DFT results

Neutral interstitial tin in monoclinic Sn2TaZrS8 in P2/m, monoclinic (24 atoms per supercell, pure elements as reference) was studied in r2SCAN+D3(BJ), where its defect formation energy equals 1.4 eV.
Within r²SCAN, neutral interstitial scandium in orthorhombic ScGe in Pnma, orthorhombic (in the scandium-rich limit, using a cell of 32 atoms) is found to have a defect formation energy of 4.8 eV.
Within r2SCAN+D3(BJ)-ATM, a neutral interstitial hydrogen atom in monoclinic Al7GaP7As in Cm, monoclinic (32 atoms per supercell, pure elements as reference) is found to have a defect formation energy of 2.0 eV.
Neutral antisite chromium on the ruthenium sublattice (site 1 of 5) in monoclinic Ru5Cr in Cm, monoclinic (in the chromium-rich limit, using a cell of 36 atoms) was studied in GGA-PBEsol, where its defect formation energy equals 0.2 eV.
A neutral magnesium vacancy (site 1 of 2) in monoclinic ordered Mg0.75Zn0.25O in C2/c, monoclinic (32 atoms per supercell, pure elements as reference) was studied in GGA-PBEsol, where its defect formation energy equals 8.0 eV.
Within GGA-PBEsol, a neutral palladium vacancy (site 3 of 5) in tetragonal ZnPd14Nb in P4/mmm, tetragonal (32 atoms per supercell, pure elements as reference) is found to have a defect formation energy of 1.8 eV.
Within GGA-PBEsol, a neutral magnesium vacancy (next to 6 Al, 1 Ba and 7 Mg) in monoclinic Al5Mg7Ba in Cm, monoclinic (26 atoms per supercell, pure elements as reference) is found to have a defect formation energy of 1.1 eV.
Within PET-MAD-S 1.6 (machine-learned potential), a neutral aluminum vacancy (9-fold site) in monoclinic Al3Zn2La2 in P21/m, monoclinic (28 atoms per supercell, pure elements as reference) is found to have a defect formation energy of 1.3 eV.